According to HSE06, a Mg substitutional on Al next to a Mg substitutional on Al in wurtzite AlN in P6₃mc, hexagonal (charge 0, spin 1, about Cs symmetry, nucleus: Al with 4 N at 1.86 to 1.90 Å, 1.87 Å from the atom with the most spin, mean of 2 alike) (remark: the isotropic part lacks core polarization) has a principal ²⁷Al hyperfine value (smallest in size) of -12.6 MHz, a principal ²⁷Al hyperfine value (middle in size) of -13.8 MHz and a principal ²⁷Al hyperfine value (largest in size) of -14.0 MHz.
According to HSE06, N on O's site next to Zn on Al's site in alpha-Al2O3 in R-3c (charge 0, spin 1, about C1 symmetry, nucleus: Al with 5 O at 1.84 to 1.96 Å and 1 N at 1.94 Å, 1.94 Å from the atom with the most spin) (remark: the isotropic part lacks core polarization) has a principal ²⁷Al hyperfine value (smallest in size) of -8.78 MHz, a principal ²⁷Al hyperfine value (middle in size) of -15.8 MHz and a principal ²⁷Al hyperfine value (largest in size) of -15.9 MHz.